DFT results

When a K substitutional on Ga (K_Ga) in alpha-GaN (net charge -1, electron spin 1/2, roughly Cs local symmetry) is calculated with DD-PBE0 on HSE06 geometries, the net spin on all the Ga atoms is -0.01 electrons, the net spin on all the K atoms is 0.04 electrons and the net spin on all the N atoms is 0.97 electrons.